Formula & Case & Theory & Remark & BDE at 0 K [eV] \\
\hline
TiCl$_4$(CO) → TiCl$_4$ + CO (gas phase) & - & ωB97M-V//ωB97X-D3(BJ) & not checked against measurements & -0.01 \\
splitting of a free InO$_2$ molecule into neutral InO and O fragments & - & ωB97M-V//ωB97X-D3(BJ) & not checked against measurements & 2.24 \\
splitting of a free CF$_2$ClBr molecule into neutral CF$_2$Br and Cl fragments & - & CCSD(T)//ωB97X-D3(BJ) & not checked against measurements & 3.41 \\
splitting of a free WSF molecule into neutral WF and S fragments & - & r²SCAN-D4//ωB97X-D3(BJ) & not checked against measurements & 5.78 \\
the gas-phase dissociation AlMe2(SiH3) → AlMe(SiH3) + CH3 & - & B2GP-PLYP-D3(BJ)//ωB97X-D3(BJ) & not checked against measurements & 3.36 \\
gas-phase dissociation PH(NMe2) → PH + NMe2 & - & B2GP-PLYP-D3(BJ)//ωB97X-D3(BJ) & not checked against measurements & 2.91 \\
InH(NH$_3$) → InH + NH$_3$ (gas phase) & - & r²SCAN-D4//ωB97X-D3(BJ) & not checked against measurements & 0.42 \\
splitting of a free ZrF$_3$(OH) molecule into neutral ZrF$_2$(OH) and F fragments & - & PBE0-D3(BJ)//ωB97X-D3(BJ) & not checked against measurements & 6.57 \\
SiCl$_2$(NH$_2$) → SiCl$_2$ + NH$_2$ (gas phase) & - & r²SCAN-D4//ωB97X-D3(BJ) & not checked against measurements & 2.89 \\
the gas-phase dissociation C4H2 → CHCCC + H & parent molecule: butadiyne & r²SCAN-D4//ωB97X-D3(BJ) & not checked against measurements & 5.38 \\
splitting of a free SiF$_2$ClBr molecule into neutral SiF$_2$Cl and Br fragments & - & r²SCAN-D4//ωB97X-D3(BJ) & not checked against measurements & 4.07 \\
the gas-phase dissociation AlCl(NH2) → Al(NH2) + Cl & - & CCSD(T)//ωB97X-D3(BJ) & not checked against measurements & 3.26 \\
the gas-phase dissociation ZnEt2(SMe2) → ZnEt(SMe2) + C2H5 & - & PBE0-D3(BJ)//ωB97X-D3(BJ) & not checked against measurements & 2.73 \\
the gas-phase dissociation MoF4(OH) → MoF4 + OH & - & CCSD(T)//ωB97X-D3(BJ) & not checked against measurements; some of this molecule's thresholds have a large triples correction & 3.41 \\
the gas-phase dissociation AsCl2Br → AsCl2 + Br & - & ωB97M-V//ωB97X-D3(BJ) & not checked against measurements & 2.48 \\
the gas-phase dissociation HfCl(NH2)3 → HfCl(NH2)2 + NH2 & - & ωB97M-V//ωB97X-D3(BJ) & not checked against measurements & 4.66 \\
gas-phase dissociation SnMe2(NH2) → SnMe2 + NH2 & - & PBE0-D3(BJ)//ωB97X-D3(BJ) & not checked against measurements & 2.12 \\
the gas-phase dissociation AlOCl2 → AlCl2 + O & - & B2GP-PLYP-D3(BJ)//ωB97X-D3(BJ) & not checked against measurements & 4.49 \\
gas-phase dissociation SiH3(NHMe) → SiH2(NHMe) + H & - & ωB97M-V//ωB97X-D3(BJ) & not checked against measurements & 3.83 \\
gas-phase dissociation InMe(OtBu) → In(OtBu) + CH3 & - & PBE0-D3(BJ)//ωB97X-D3(BJ) & not checked against measurements & 0.69 \\
gas-phase dissociation MoO(acac)2 → Mo(acac)2 + O & acac: acetylacetonato & ωB97M-V//ωB97X-D3(BJ) & not checked against measurements & 6.09 \\
In(SiCl$_3$)Cl$_2$ → InCl$_2$ + SiCl$_3$ (gas phase) & - & B2GP-PLYP-D3(BJ)//ωB97X-D3(BJ) & not checked against measurements & 2.55 \\
gas-phase dissociation Mo(cod)(CO) → Mo(CO) + cod & cod: 1,5-cyclooctadiene & ωB97M-V//ωB97X-D3(BJ) & not checked against measurements & 2.68 \\
gas-phase dissociation Rh(MeCp)(cod) → Rh(cod) + MeCp & cod: 1,5-cyclooctadiene & B2GP-PLYP-D3(BJ)//ωB97X-D3(BJ) & not checked against measurements & 4.31 \\